With r2SCAN+rVV10, with faces that a learned potential relaxed and DFT didn't, we obtain for Gd<sub>3</sub>InO<sub>6</sub> (space group Ia-3) an E<sub>form</sub> of a 5 nm particle from MLFF-relaxed slabs not re-relaxed in DFT of -3.126 eV atom⁻¹. With r2SCAN+U, with faces that a learned potential relaxed and DFT didn't, we obtain for Rb<sub>6</sub>Co<sub>2</sub>O<sub>7</sub> (space group P2<sub>1</sub>/c) an E<sub>form</sub> of a 5 nm particle from MLFF-relaxed slabs not re-relaxed in DFT of -1.355 eV atom⁻¹. With r2SCAN, with faces that a learned potential relaxed and DFT didn't, we obtain for ZrSi2 (space group Cmcm) an E<sub>form</sub> of a 5 nm particle from MLFF-relaxed slabs not re-relaxed in DFT of -0.411 eV atom⁻¹. With r2SCAN, with faces that a learned potential relaxed and DFT didn't, we obtain for Mg2SiO4 (space group Fd-3m) an E<sub>form</sub> of a 5 nm particle from MLFF-relaxed slabs not re-relaxed in DFT of -2.907 eV atom⁻¹. With r2SCAN+rVV10, with faces that a learned potential relaxed and DFT didn't, we obtain for stannite-type Cu<sub>2</sub>CdSnSe<sub>4</sub> (face: (0 0 1)) an E<sub>form</sub> of a 5 nm particle from MLFF-relaxed slabs not re-relaxed in DFT of -0.328 eV atom⁻¹. Calculations on Sb<sub>3</sub>Te<sub>2</sub>S<sub>2</sub> (space group C2/m) with r2SCAN+rVV10, with faces that a learned potential relaxed and DFT didn't yield an E<sub>form</sub> of a 5 nm particle from MLFF-relaxed slabs not re-relaxed in DFT of -0.033 eV atom⁻¹. With r2SCAN, with faces that a learned potential relaxed and DFT didn't, we obtain for Ti<sub>2</sub>Si<sub>2</sub>O<sub>7</sub> (space group C2/m) an E<sub>form</sub> of a 5 nm particle from MLFF-relaxed slabs not re-relaxed in DFT of -2.938 eV atom⁻¹. With r2SCAN+rVV10, with faces that a learned potential relaxed and DFT didn't, we obtain for ordered Ga<sub>0.2</sub>Al<sub>0.8</sub>Sb (space group Imm2) an E<sub>form</sub> of a 5 nm particle from MLFF-relaxed slabs not re-relaxed in DFT of -0.047 eV atom⁻¹. With r2SCAN+U, with faces that a learned potential relaxed and DFT didn't, we obtain for CrSiF<sub>6</sub> (space group P-1) an E<sub>form</sub> of a 5 nm particle from MLFF-relaxed slabs not re-relaxed in DFT of -3.121 eV atom⁻¹. With r2SCAN, with faces that a learned potential relaxed and DFT didn't, we obtain for AgInCr<sub>4</sub>S<sub>8</sub> (space group F-43m) an E<sub>form</sub> of a 5 nm particle from MLFF-relaxed slabs not re-relaxed in DFT of -0.822 eV atom⁻¹. With r2SCAN, with faces that a learned potential relaxed and DFT didn't, we obtain for half-Heusler YPdBi (space group F-43m) an E<sub>form</sub> of a 5 nm particle from MLFF-relaxed slabs not re-relaxed in DFT of -0.800 eV atom⁻¹. With r2SCAN+U, with faces that a learned potential relaxed and DFT didn't, we obtain for beta-Mn<sub>2</sub>V<sub>2</sub>O<sub>7</sub> (space group C2/m) an E<sub>form</sub> of a 5 nm particle from MLFF-relaxed slabs not re-relaxed in DFT of -2.260 eV atom⁻¹. With r2SCAN, with faces that a learned potential relaxed and DFT didn't, we obtain for SrTiGeO<sub>5</sub> (space group P2<sub>1</sub>/c) an E<sub>form</sub> of a 5 nm particle from MLFF-relaxed slabs not re-relaxed in DFT of -2.738 eV atom⁻¹. With r2SCAN, with faces that a learned potential relaxed and DFT didn't, we obtain for Sc<sub>3</sub>SiN<sub>2</sub> (space group P6<sub>3</sub>/mmc) (face: (0 0 1)) an E<sub>form</sub> of a 5 nm particle from MLFF-relaxed slabs not re-relaxed in DFT of -1.431 eV atom⁻¹. With r2SCAN, with faces that a learned potential relaxed and DFT didn't, we obtain for Ba3Ru2O7 (space group I4/mmm) an E<sub>form</sub> of a 5 nm particle from MLFF-relaxed slabs not re-relaxed in DFT of -2.075 eV atom⁻¹. Calculations on EuAl<sub>2</sub>Se<sub>4</sub> (space group Cccm) with r2SCAN, with faces that a learned potential relaxed and DFT didn't yield an E<sub>form</sub> of a 5 nm particle from MLFF-relaxed slabs not re-relaxed in DFT of -1.346 eV atom⁻¹. Calculations on YAM (Y<sub>4</sub>Al<sub>2</sub>O<sub>9</sub>) with r2SCAN+rVV10, with faces that a learned potential relaxed and DFT didn't yield an E<sub>form</sub> of a 5 nm particle from MLFF-relaxed slabs not re-relaxed in DFT of -3.588 eV atom⁻¹. With r2SCAN+rVV10, with faces that a learned potential relaxed and DFT didn't, we obtain for Y<sub>6</sub>SbSe<sub>4</sub> (space group Cmcm) an E<sub>form</sub> of a 5 nm particle from MLFF-relaxed slabs not re-relaxed in DFT of -1.557 eV atom⁻¹. Calculations on FeSi3 (space group P21/m) with r2SCAN, with faces that a learned potential relaxed and DFT didn't yield an E<sub>form</sub> of a 5 nm particle from MLFF-relaxed slabs not re-relaxed in DFT of 0.107 eV atom⁻¹. With r2SCAN, with faces that a learned potential relaxed and DFT didn't, we obtain for LiFe<sub>2</sub>P<sub>2</sub> (space group I4/mmm) an E<sub>form</sub> of a 5 nm particle from MLFF-relaxed slabs not re-relaxed in DFT of -0.329 eV atom⁻¹.